First-principles data

compound; symmetry; theory; remark; formation enthalpy [eV per atom]; observed
Sn2TaSe4Te2; #156; PET-OMAD-S (machine-learned potential); doubtful: it includes the strain energy of another functional's geometry; -0.20; -
ScCoGa5; P4/mmm; PET-OMat-S (machine-learned potential); -; -0.43; -
Pb2WTiO6; #12; DFT (PBEsol); -; -2.00; -
HfPdNiAl; P-3m1; DFT-LDA; -; -0.76; -
Mg3P2; #12; DFT (r2SCAN); doubtful: two programs disagree under PBEsol; -0.78; Mg3P2 (Ia-3): formation enthalpy = -0.9631 eV/atom (298 K, relative to white phosphorus)
WNb2S3Se3; #156; DFT-LDA; doubtful: it includes the strain energy of another functional's geometry; -0.86; -
CdSnCl6; R-3; DFT (r2SCAN); -; -1.16; -
BaTiSe3; #99; AM05; -; -1.53; -